Simulation summary

r2SCAN meta-GGA run on tetragonal VFeAu (I4mm) finished: electric field gradient V_zz at Au = -17.8 ×10²¹ V/m², η of the EFG at Au = 0.00, unsigned quadrupole coupling constant (QCC) of Au = 235 MHz, position of the highest-frequency peak in the gold NQR spectrum = 118 MHz
r2SCAN meta-GGA run on hexagonal AuSc₄N₃ (P6₃/mmc), 197Au Mössbauer spectrum finished: ΔE_Q(Au) = -2.32 mm/s, electric field gradient V_zz at Au = -21.9 ×10²¹ V/m², η of the EFG at Au = 0.00
r²SCAN with HSE06 band edges run on wurtzite ZnO (P6₃mc), As_Zn, defect formation energy minimized over growth conditions finished: defect formation energy with E_F halfway between the VBM and CBM = 0.20 eV
r²SCAN + spin-orbit coupling run on trigonal Y₂VGa₆ (P3̄m1) finished: anisotropy energy E_ani = 0.15 meV per magnetic atom
r²SCAN+rVV10 run on rhombohedral Na₃AuTe₂ (R3̄c), 197Au Mössbauer spectrum finished: ΔE_Q(Au) = -5.37 mm/s, electric field gradient V_zz at Au = -50.6 ×10²¹ V/m², η of the EFG at Au = 0.00
r2SCAN meta-GGA run on SrIrZnGa2 (P4/mmm), 193Ir Mössbauer spectrum finished: ΔE_Q(Ir) = 0.13 mm/s, electric field gradient V_zz at Ir = 0.83 ×10²¹ V/m², η of the EFG at Ir = 0.00
r²SCAN with HSE06 band edges run on zincblende GaN (F4̄3m), O_N, defect formation energy minimized over growth conditions (remark: further charges may be stable) finished: defect formation energy with E_F halfway between the VBM and CBM = -0.30 eV
r2SCAN meta-GGA run on tetragonal Sc₂IrCu (P4/mmm), 193Ir Mössbauer spectrum finished: ΔE_Q(Ir) = -0.96 mm/s, electric field gradient V_zz at Ir = -6.22 ×10²¹ V/m², η of the EFG at Ir = 0.00
HSE06 + spin-orbit coupling run on monoclinic Cu₂GeO₃ (Cc) finished: S_undoped(900 K) with DOS scattering = -857 uV/K
r2SCAN meta-GGA run on tetragonal CdIn₂GeN₄ (I4̄2m) finished: polaron mass for electrons = 0.081 mₑ
MS2 run on hexagonal ZrCl₃ (P6₃/mcm) (remark: in its own antiferromagnetic order) finished: net magnetization = 0.0 μB per atom
r2SCAN meta-GGA run on tetragonal TaV₅Pt₂ (P4̄m2) finished: stabilization energy of the best altermagnetic state over the best competing magnetic state = 18 meV per magnetic atom